Calculated properties

We ran r²SCAN+rVV10 on C2H8Cl3CuN (P-1) and found that its CBM effective mass is 7.60 mₑ.
We ran r²SCAN on Bi1 Mo1 O6 Pa1 (#163) and found that its Bi 6s electron count per atom (filled states) is 1.8, its barycentre of the filled part of the Bi 6s band referenced to the valence band edge Ev is -9.86 eV, its Bi 6p electron count per atom (filled states) is 1.2, its barycentre of the filled part of the Bi 6p band referenced to the valence band edge Ev is -5.63 eV, its Pa 6d electron count per atom (filled states) is 1.6 and its barycentre of the filled part of the Pa 6d band referenced to the valence band edge Ev is -5.42 eV.
We ran r²SCAN+rVV10 on ordered CrSBr0.5Cl0.5 (#25) and found that its hole effective mass along b is 0.45 mₑ, its m*h,a is 2.3 mₑ and its hole effective mass along the c axis is 2.6 mₑ.
We ran r²SCAN on N1 Y3 Zn1 (#221) and found that its ωp is 1.74 eV, its root-mean-square Fermi velocity is 2.43 ×10⁵ m/s and its resistivity–mean free path product (ρλ) is 42.4 ×10⁻¹⁶ Ω m².
We ran r²SCAN+U on Ca1 Mn2 O6 Zr1 (#146) and found that its opposite-spin valence band edge below the VBM is 1.95 eV and its energy separation between the spin-up and spin-down conduction band minima is 1.63 eV.
Experiment gives CaMn(HAsO4)2·2H2O (P-1) a density of 3.05 g/cm³ (fluckite, measured specific gravity). When fluckite CaMn(HAsO4)2·2H2O is calculated with r²SCAN+U+rVV10, the energy above the hull (EAH) is 10 meV per atom and the mass density is 3.18 g/cm^3.
When Bi1 Pd6 V1 (#123) is calculated with r²SCAN, the Vzz(V) is -1.84 ×10²¹ V/m², the electric field gradient asymmetry η at the vanadium nucleus is 0.00, the abs(CQ) for V is 2.32 MHz, the highest V NQR frequency is 0.496 MHz, the Vzz(Bi) is 4.92 ×10²¹ V/m² and the electric field gradient asymmetry η at the bismuth nucleus is 0.00.
When C12H10N4O2 (#15) is calculated with r²SCAN + SOC, the VB spin splitting is 0.00 meV, the spin-splitting parameter α of the valence band is 0.00 eV Å, the spin-splitting energy ΔE (CB) is 0.00 meV and the linear spin-splitting coefficient of the conduction band is 0.00 eV Å.